We ran DD-PBE0 on HSE06 geometries on the Tc_Ge defect in rutile GeO2 (-1 charge state, total spin 1, close to D2h) and found that its N↑ − N↓ summed over all Ge atoms is 0.01 electrons, its N↑ − N↓ summed over all O atoms is 0.36 electrons and its N↑ − N↓ summed over all Tc atoms is 1.62 electrons. We ran HSE06 hybrid DFT on the Mg_Ge defect in alpha-Ge (expt. lattice, Q = -1, spin state S = 1/2, point symmetry ≈ Cs) (remark: not fully relaxed; probably depends on the cell's size; sensitive to the k-mesh) and found that its N↑ − N↓ summed over all Ge atoms is 0.93 electrons and its N↑ − N↓ summed over all Mg atoms is 0.07 electrons.